r2SCAN run on monoclinic Ni3Pt2B2 (C2/m, monoclinic) finished: shear modulus = 72.0 GPa, Young's modulus = 197 GPa, Poisson ratio = 0.37, density = 13.3 g/cm³, hydrostatic bulk modulus = 246 GPa, universal anisotropy index = 1.6
r2SCAN run on rhombohedral PdPt2Au (R-3m, rhombohedral) finished: nearest neighbours (Pd–Pt) = 2.78 Å, nearest neighbours (Au–Au) = 2.79 Å